Simulation summary

[HSE06 (partly with r²SCAN force constants) + T-matrix and Boltzmann transport] diamond-cubic Ge, substitutional Nb dopant (Nb_{Ge}), 1E20 defects/cm3 of charge +1, Nb shifted off its lattice site (interstitial-like, adjacent vacancy), phonon scattering by carriers not included (remark: the same calculation in r2SCAN missed its lab check on dopants that give free carriers; rough, as its electronic state depends on the k-points; the force constants are rough): mean phonon-defect scattering rate from the force-constant change alone (0.5 THz) = 0.068 ns⁻¹, mean phonon-defect scattering rate from the force-constant change alone (1 THz) = 1.2 ns⁻¹, mean phonon-defect scattering rate from the force-constant change alone (1.5 THz) = 11 ns⁻¹, mean phonon-defect scattering rate from the force-constant change alone (2 THz) = 78 ns⁻¹, mean phonon-defect scattering rate from the force-constant change alone (3 THz) = 140 ns⁻¹, mean phonon-defect scattering rate from the force-constant change alone (4 THz) = 180 ns⁻¹
[PBEsol (partly with r²SCAN force constants) + T-matrix and Boltzmann transport] monoclinic Ga₂O₃, Zn interstitial defect (Znᵢ), 1×10²⁰ cm⁻³ of defects in the +2 charge state, neglecting phonon-carrier scattering (remark: the same calculation in r2SCAN missed its lab check on dopants that give free carriers; the defect's scattering is probably a little low; the longest shear waves are probably too slow): mean phonon-defect scattering rate from the force-constant change alone (1 THz) = 1.1 ns⁻¹
[r²SCAN + T-matrix and Boltzmann transport] 4H-SiC, W replacing C (W_{C}), 4H polytype, hexagonal C site, charge state +2, W relaxed off-center, resembling a vacancy-interstitial pair, free-carrier scattering neglected, defect concentration 1×10²⁰ cm⁻³ (remark: this method missed its lab check on dopants that give free carriers; the defect's scattering is probably a little low): mean phonon-defect scattering rate from the force-constant change alone (2 THz) = 0.91 ns⁻¹, mean phonon-defect scattering rate from the force-constant change alone (3 THz) = 6.5 ns⁻¹, mean phonon-defect scattering rate from the force-constant change alone (4 THz) = 60 ns⁻¹, mean phonon-defect scattering rate from the force-constant change alone (6 THz) = 95 ns⁻¹, mean phonon-defect scattering rate from the force-constant change alone (8 THz) = 200 ns⁻¹, mean phonon-defect scattering rate from the force-constant change alone (12 THz) = 200 ns⁻¹
[HSE06 (partly with r²SCAN force constants) + T-matrix and Boltzmann transport] zinc-blende ZnTe, Sb replacing Zn (Sb_{Zn}), 1×10²⁰ cm⁻³ of defects in the +1 charge state, neglecting phonon-carrier scattering (remark: the same calculation in r2SCAN missed its lab check on dopants that give free carriers; the defect's scattering is probably a little low; from a small supercell, whose images affect the defect strongly): mean phonon-defect scattering rate from the force-constant change alone (0.5 THz) = 1.8 ns⁻¹, mean phonon-defect scattering rate from the force-constant change alone (1 THz) = 180 ns⁻¹, mean phonon-defect scattering rate from the force-constant change alone (1.5 THz) = 63 ns⁻¹, mean phonon-defect scattering rate from the force-constant change alone (2 THz) = 38 ns⁻¹